transition-state theory on HSE06-D3(BJ)//r2SCAN+rVV10 predicts that bis(ethylcyclopentadienyl)ruthenium adsorbed on a full inhibitor layer of 3-hexyne (bound by hexyne + H* → C6H11*; 2.8 per nm²) on wurtzite CoO(0001) with 5.7 bridging OH per nm² (a model of native cobalt oxide) (simulation cell cross-section 1.40 nm²) (remark: not checked against measurements; with estimated vibrations) has a base-10 logarithm of the rate constant for desorption of the intact molecule in s⁻¹ at 150 °C of 11.8.